First-principles data

Task: estimate the r2SCAN result for orthorhombic PtRuGeSi in No. 31 (remark: doubtful: it includes the strain energy of another functional's geometry).
Answer: E$_f$ -0.54 eV per atom

Task: estimate the PBE result for rhombohedral Li$_6$SbBi in No. 166.
Answer: E$_f$ -0.60 eV per atom

Q: What does r2SCAN give for tetragonal Ta$_3$Mo$_3$N$_4$ in No. 99 (uniaxial strain ∥ [110]: +1%, transverse dimensions constant)?
A: The average DOS within approximately ±0.2 eV of the Fermi level is 0.314 states/eV per atom, the ΔE vs. the undeformed cell is 2.468 meV atom⁻¹ and the longitudinal stress in uniaxial tension (+) or compression (−) is 6.678 GPa.

Q: What does PBE give for a 2D sheet of PdTiMoSe$_6$ (+2.4% in-plane biaxial strain)?
A: The average DOS within approximately ±0.2 eV of the Fermi level is 0.273 states/eV per atom, the ΔE vs. the undeformed cell is 9.004 meV atom⁻¹ and the mean in-plane stress (σ$_{xx}$ + σ$_{yy}$)/2 (negative in compression) is 1.626 N/m.

Q: What does HSE06@PBE give for monoclinic InGa$_2$AlP$_4$ in No. 6 (under biaxial strain of +1.5% in the (010) plane)?
A: The computed smallest direct gap is 1.647 eV.

Task: estimate the PBE result for cubic CaLaRu$_2$O$_6$ in No. 225.
Answer: lattice parameter a 7.899 Å, density ρ 6.429 g/cm³ and average distance from each atom to its closest neighbor 2.138 Å

Task: estimate the LDA result for AlB2As3 in P3m1 (-0.8% biaxial strain in the (0001) plane).
Answer: average DOS within approximately ±0.4 eV of the Fermi level 0.207 states/eV per atom, ΔE vs. the undeformed cell 2.098 meV atom⁻¹ and direction-averaged in-plane stress σ$_{ip}$ (positive for tension) -2.509 GPa

Task: estimate the r2SCAN result for hexagonal HgAl$_5$ in No. 187 (lattice fixed to that of HgGa$_5$).
Answer: average DOS within approximately ±0.2 eV of the Fermi level 0.442 states/eV per atom